Calculated properties

CaY3Rh8 (space group R3m) was studied in r2SCAN meta-GGA, where its occupation n_4d per Y atom equals 2.0, its normalized first moment of the occupied Y 4d projected density of states about EF equals -2.51 eV, its occupation n_4d per Rh atom equals 8.3 and its normalized first moment of the occupied Rh 4d projected density of states about EF equals -2.47 eV.

Within r2SCAN meta-GGA, Zn₂ZrHf₃ (space group P4/mmm, No. 123) is found to have a volume-normalised absorption cross-section of a small spherical particle in water over 400–700 nm of 14 μm²/μm³ and a volume-normalised absorption cross-section of a small spherical particle in water over 700–1350 nm of 4.7 μm²/μm³.

C₁₄H₁₂BrNO₂ (space group Pc, No. 7) was studied in r²SCAN+rVV10, where its magnitude of CQ(Br) equals 548 MHz and its highest NQR transition frequency for Br equals 274 MHz.

Within r2SCAN meta-GGA, BaCaPtGa (space group Amm2) is found to have a principal EFG component Vzz at the Ba site of 5.63 ×10²¹ V/m², an asymmetry parameter η of the Ba EFG tensor of 0.42, a magnitude of CQ(Ba) of 32.1 MHz, a highest NQR transition frequency for Ba of 16.5 MHz, a principal EFG component Vzz at the Ca site of -2.90 ×10²¹ V/m² and an asymmetry parameter η of the Ca EFG tensor of 0.84.

Within r²SCAN+rVV10, HfMn₂Se₆ (space group C2/m, No. 12) is found to have an elastic constant C11 of 36.3 GPa, an elastic constant C12 of 11.9 GPa, an elastic constant C13 of 29.9 GPa, an elastic constant C22 of 121 GPa, an elastic constant C23 of 22.8 GPa and an elastic constant C33 of 72.2 GPa.

Ca2RhAl (space group R3m) was studied in r²SCAN+rVV10, where its first-neighbor distance r(Rh–Al) equals 2.41 Å, its first-neighbor distance r(Ca–Al) equals 3.14 Å and its first-neighbor distance r(Ca–Rh) equals 3.14 Å.

Within r²SCAN+U, WTaBa₂O₆ (space group Fm3̄m, No. 225) is found to have an elastic constant C11 of 348 GPa, an elastic constant C12 of 85.4 GPa and an elastic constant C44 of 77.7 GPa.

Within r²SCAN+U, Mn4CrF10 (space group R-3m) is found to have a principal EFG component Vzz at the Cr site of 12.1 ×10²¹ V/m², an asymmetry parameter η of the Cr EFG tensor of 0.11, a magnitude of CQ(Cr) of 43.8 MHz and a highest NQR transition frequency for Cr of 22.0 MHz.